compound & symmetry & case & theory & remark & result \\
\hline
amorphous SiO2 with 4.1 OH per nm² & - & band of the Si-O stretch of OH bonded to Si (mixed with the motion of the slab's own bonds; 4 modes per cell) at the reacting site after the step O-H* + SiMe3(NEt2) → O-SiMe2(NEt2)* + CH4, 1.5 nm² cell & r2SCAN+rVV10 & such values missed their lab check in r2SCAN+rVV10; one small patch, and a learned potential made the glass; the product may have lower forms & ω_harm (lowest mode of the band) 928 1/cm; harmonic wavenumber of the highest mode in the band 1004 1/cm; harmonic infrared absorption frequency for surface-normal polarisation 987 1/cm; harmonic IR band position for light polarized parallel to the surface 955 1/cm \\
Ge(110) covered by 1 ML F (one per top Ge atom) & - & etch step (*Ge)(*GeF)GeF2 + H(g) → (*Ge)GeHF2 + *GeF• (H• breaking the Ge-Ge chain bond; once the site has reacted with 1 F2), 1.36 nm² cell & HSE06-D3(BJ)//r2SCAN+rVV10 with a ωB97M-V cluster correction & not checked against measurements & reaction energy relative to the separated reactants -1.52 eV \\
β-Si3N4(10-10) with 4.5 NH2/nm² and 4.5 NH/nm² & - & band of the symmetric N-H stretch of hydrogen-bonded NH2 bonded to Si (one mode per cell) at the reacting site after the step N-H* + SiMe3(NMe2) → N-SiMe3* + HNMe2, 1.3 nm² cell & DFT (PBEsol) & not checked against measurements; the product may have lower forms; rough, from few k-points & in-plane IR intensity per cell (x + y) 230 km/mol \\
amorphous In-Zn-O with In:Zn = 1:2 & - & O atom (bonded to 2 In and 1 Zn; to 2 In and 2 Zn without the defect; 1.71 Å from the defect) at interstitial H (charge -1; as a hydroxyl; nearest metals Zn at 2.5 Å, Zn at 2.7 Å, In at 2.8 Å, Zn at 2.8 Å and In at 3.1 Å) & DFT (r2SCAN) & not checked against measurements; a learned potential made the glass; it may ionize in a larger cell; metals trap two of the electrons, and in HSE06 such forms are almost never as stable as charge +1; includes a lasting rearrangement of the glass; without the cell's charged background, about 0.2 eV higher per unit of positive charge; with the core hole its sign may differ & O 1s BE shift (initial state only) vs. mean O BE of the defect-free film -0.49 eV; change in the atom's initial-state O 1s binding energy on introducing the defect -0.90 eV \\
SiO2 on the (110) surface of Si0.75Ge0.25 constrained in plane to the silicon lattice & - & Si atom (bonded to 1 F at 1.59 Å, 2 O at 1.60 to 1.62 Å and 1 Si at 2.32 Å; bonded to the added F; 1.3 Å into the amorphous SiO2 from the interface) at a Si dangling bond (backed by two O and one Si) with added F (charge 0; 1.7 Å into the amorphous SiO2 from the interface) in a stack & hybrid DFT (HSE06) & one small model of the interface & ground-state intrinsic atomic orbital (IAO) charge on the silicon atom 1.55 e \\
single hydrogen atom at an oxygen vacancy site in amorphous In-Ga-Mg oxide, cation ratio In:Ga:Mg = 1:1:1 & - & Fermi level at the conduction band minimum, against ½O2 and ½H2 & HISS & a learned potential made the glass; not checked against measurements & standard deviation of the site-dependent formation energy for the charge state q = +1 0.51 eV \\
RhSi & Pnma & C at an interstitial site, most stable site, C next to 3 Si and 2 Rh, host Si displaced off the lattice sites & DFT (r2SCAN) & - & q_Bader(C) -2.01 e; C Bader volume 11.3 Å3 \\
freestanding 2H-phase MoS2 monolayer with one Mo atom replaced by Ta under 2% in-plane biaxial compression & - & - & r2SCAN+rVV10 & not checked against measurements & E_f(q=0), references bcc Ta and bcc Mo -0.12 eV \\
amorphous In-Ga-Zn oxide (In:Ga:Zn = 3:1:2) & - & In atom (bonded to 6 O; 3.92 Å from the defect) at an O vacancy holding one H (charge +1; as H on metal; the missing O was bonded to 1 In and 2 Zn; nearest metals Zn at 1.9 Å, Zn at 2.0 Å, In at 2.1 Å, In at 3.3 Å and Ga at 3.4 Å) & DFT (r2SCAN) & not checked against measurements; a learned potential made the glass; without the cell's charged background, about 0.2 eV higher per unit of positive charge; with the core hole its sign may differ & In 1s BE shift (initial state only) vs. mean In BE of the defect-free film -0.26 eV; change in the atom's initial-state In 1s binding energy on introducing the defect 0.03 eV \\
the reaction Ru(Me-amd)2(CO)2* → Ru(Me-amd)2(CO)* + CO* on Al/Ru-terminated RuAl(110) & - & Me-amd: N,N'-dimethylacetamidinate & rev-vdW-DF2 & this method missed its lab check; the barrier may be too low, as DFT didn't follow the whole path & barrier height from the adsorbed reactant to the transition state 0.16 eV; transition-state level on the energy profile, with the gas-phase reactant as zero -4.14 eV \\
adsorbate-free Re(0001) surface & - & ordered monolayer of the thiol C12H26S (R-SH → RS* + ½ H2, R = dodecyl), 3.81 molecules per nm², 1 per cell & BEEF-vdW on rev-vdW-DF2 geometries & not checked against measurements & ΔE_rxn per molecule (vs uncoated surface + gas, negative if favourable) -2.48 eV; φ (uncoated substrate) 5.24 eV \\
amorphous InGaZnO4 with 6.9 OH per nm² & - & N atom (in C12H29N3Ta; bonded to 2 C and Ta, and to Ga of the surface) of the adsorbed product of the step O-H* + Ta(NtBu)(NEt2)3 → O-Ta(NtBu)(NEt2)2* + HNEt2, coverage 0.86 per nm² & PBEsol ΔSCF on r2SCAN+rVV10 geometries & its lab check passed, but had no case like this; one small patch, and a learned potential made the glass; the surface is metastable, as it has a lower form; the product may have lower forms & N 1s BE (vs. E_vac of the adsorbate-free surface, one-point calibration to experiment) 403.39 eV \\
La-doped HfO2/SiO2 gate stack on Si(001) & - & O atom (bonded to 2 Hf at 2.00 to 2.01 Å and 1 La at 2.32 Å; 4.9 Å from the defect's centre; 2.3 Å into the amorphous HfO2 from the SiO2/HfO2 interface nearest the channel's upper face) at an O vacancy with added H (charge +1; at the SiO2/HfO2 interface nearest the channel's upper face) in a stack & HSE06 ΔSCF & atoms' shifts narrowly missed their lab check; one small model of the interface; includes a wider rearrangement of the stack; atoms move off their sites & change in the same atom's O 1s binding energy on introducing the defect 0.09 eV \\
adsorbate-free Nb(110) surface & - & ordered monolayer of the phosphonic acid C6H7O3P (R-PO(OH)2 → RPO3H* + ½ H2, R = phenyl), 3.72 molecules per nm², 2 per cell & rev-vdW-DF2 & this kind of calculation missed its lab check; such tilts were far too large; a ring has leant over, and binds through its carbons; a proton has passed between the heads, so the equation gives their average form & avg. tail tilt vs. surface normal 69.5 degrees \\
TiSi2(131) surface step CH3CH2CH2CH3(ad) → CH3CH2CH2CH2(ad) + H(ad) (Strukturbericht C54, Si/Ti-terminated, cell edges a < b < c) & - & - & rev-vdW-DF2 & this method missed its lab check; the barrier may be too low, as DFT didn't follow the whole path & barrier height from the adsorbed reactant to the transition state 0.81 eV; transition-state level on the energy profile, with the gas-phase reactant as zero 0.06 eV \\
amorphous phase of ZrSiO4 & - & one H2 molecule, at one cell's lowest site, centred 2.52 Å from the nearest atom of the undisturbed glass, closest contact H to O 2.34 Å & r2SCAN+rVV10 & not checked against measurements; a learned potential made the glass & solution energy E_sol (gas-phase reference, negative = bound) -0.09 eV; zero-point correction to the dissolution energy 0.13 eV \\
O vacancy near the a-Al2O3/SnO(001) interface & - & 2.6 Å into the amorphous Al2O3 from interface 2, at a site bonded to 3 Al & HSE06+D3(BJ) & one site in one model; a lower structure may be missing; this method missed its lab check & +2/0 CTL relative to the SnO VBM 0.12 eV; (+2/0) charge transition level below the CBM of SnO 0.12 eV; thermodynamic transition level ε(+2/0) relative to the valence band maximum of amorphous Al2O3 3.49 eV; E_CBM(a-Al2O3) − ε(+2/0) 1.95 eV \\
amorphous oxide with a metal composition of In:Ga:Zn = 3:2:1 & - & Zn atom (bonded to 4 O; 3.03 Å from the defect) at interstitial H (charge -1; as H on metal; nearest metals In at 1.8 Å, In at 1.9 Å, Zn at 3.0 Å, In at 3.2 Å and Ga at 3.2 Å) & DFT (r2SCAN) & not checked against measurements; a learned potential made the glass; usually not the lowest form at this charge; includes a lasting rearrangement of the glass; without the cell's charged background, about 0.2 eV higher per unit of positive charge; with the core hole its sign may differ & Zn 1s BE shift (initial state only) vs. mean Zn BE of the defect-free film 0.09 eV; change in the atom's initial-state Zn 1s binding energy on introducing the defect -0.05 eV \\
amorphous oxide with a metal composition of In:Ga:Zn = 4:1:1 & - & O atom (neighbours Zn at 2.02 Å (which has 5 O), Zn at 2.03 Å (5 O), In at 2.11 Å (5 O), In at 2.26 Å (6 O)), defect-free, quenched sample 7, 1 eV broadening, energy scale calibrated to ZnO's measured peak & LAK with a full core hole on r2SCAN geometries & not checked against measurements; a learned potential made the glass & O K-edge XAS peak cross-section (1st of 3 peaks) 1.00 Mb; σ_abs at O K-edge peak 2 of 3 0.74 Mb; σ_abs at the 3rd of 3 O K-edge peaks 0.72 Mb \\
gas-phase dissociation Nb(O)HEt2 → Nb(O)HEt + C2H5 & - & - & CCSD(T)//ωB97X-D3(BJ) & not checked against measurements; some of this molecule's thresholds have a large triples correction & D_0 2.90 eV \\
CH3NH2/Pt(111) & - & - & detailed balance with unit sticking on optB88-vdW//rev-vdW-DF2 & the same calculation in rev-vdW-DF2 missed its lab check on binding energies & common logarithm of the desorption rate coefficient k_des in s⁻¹ at 200 °C 2.5; common logarithm of the desorption rate coefficient k_des in s⁻¹ at 300 °C 4.9; common logarithm of the desorption rate coefficient k_des in s⁻¹ at 400 °C 6.6 \\
polar orthorhombic (Pca21) HfO2 with Gd on 12.5% of the cation sites and compensating vacancies on 3.12% of the O sites & - & (001) film at -2% biaxial strain, one quasi-random Hf28Gd4O62 cell, uniform polarization reversal through the tetragonal structure & HSE06 on r2SCAN+rVV10 geometries & not checked against measurements & polarization switching barrier 42.8 meV per formula unit \\
amorphous oxide with a metal composition of In:Ga:Zn = 2:3:1 & - & In atom (bonded to 5 O and 1 H; to 6 O without the defect; 2.44 Å from the defect) at interstitial H (charge -1; as H on metal; nearest metals Zn at 1.7 Å, Zn at 2.0 Å, In at 2.4 Å, In at 2.8 Å and Ga at 3.6 Å) & HSE06 on r2SCAN geometries & such values missed their lab check, which had only other elements; a learned potential made the glass; usually not the lowest form at this charge; includes a lasting rearrangement of the glass & ¹¹⁵In quadrupolar coupling constant C_Q 203 MHz \\
aqueous equilibrium [Hg(CH3N5)(OH)(H2O)2]⁺ + CH2N5⁻ ⇌ [Hg(CH2N5)2(H2O)3] & - & ligand, in any protonation state: 5-aminotetrazolate & PBE0-D3(BJ)/SMD//B3LYP-D4 with 12 explicit outer waters & the same calculation in ωB97M-V/SMD missed its lab check; the method's mean absolute error on like measurements is 3.3 log units & log10 of the complex formation constant at 25 °C 8.7 \\